DFT results

* Rh$_4$ZrSc$_5$ (P4/mmm): GAM density of states N(E) averaged over approximately E$_F$ ± 0.4 eV 0.707 states/eV per atom
* MgSc2Au (P4/mmm): r2SCAN+SOC density of states N(E) averaged over approximately E$_F$ ± 0.4 eV 0.577 states/eV per atom
* Al$_8$C$_3$N$_4$ (R-3m), Br-for-N substitution ($\mathrm{Br_{N}}$) (site 2 of 2), doped with 25% bromine: DFT-LDA density of states N(E) averaged over approximately E$_F$ ± 0.4 eV 0.127 states/eV per atom
* Zr6ZnSb2 (P31m): r2SCAN+SOC density of states N(E) averaged over approximately E$_F$ ± 0.4 eV 0.665 states/eV per atom
* Bi2Te3-type In$_2$Te$_3$, Nb-for-In substitution ($\mathrm{Nb_{In}}$), 1 out of 14: HSE06 hybrid DFT density of states N(E) averaged over approximately E$_F$ ± 0.4 eV 0.173 states/eV per atom
* ordered Ta$_{0.75}$Nb$_{0.25}$Mo (P4/mmm), vanadium-for-Nb substitution, 1 out of 4: r2SCAN meta-GGA density of states N(E) averaged over approximately E$_F$ ± 0.4 eV 0.719 states/eV per atom
* BaNb7O9 (P4/mmm), Zn substituting for Nb (site 3 of 3), 1 in 14: BEEF-vdW density of states N(E) averaged over approximately E$_F$ ± 0.4 eV 0.311 states/eV per atom
* Ga$_2$ZnAuSr (I-4m2): r2SCAN meta-GGA density of states N(E) averaged over approximately E$_F$ ± 0.4 eV 0.404 states/eV per atom